DFT results

Ta4W4Mo3 (space group C2/m), (100) facet, film thickness 14.3 Å
functional: PBEsol
calculated bandgap: 0.00 eV

ordered Zr0.75Ti0.25Ni2 (space group Immm)
functional: PBEsol
mean atomic volume: 13.5 A^3/atom

BaScTe3 (space group C2/m), (001) surface, 8.1 Å film
functional: TASK
E_vac − E_VBM: 4.72 eV

Hf2CoAl8 (space group P4/mmm), Ti_Hf defect, 1 of 8 replaced
functional: HSE06
average DOS within approximately ±0.4 eV of the Fermi level: 0.310 states/eV per atom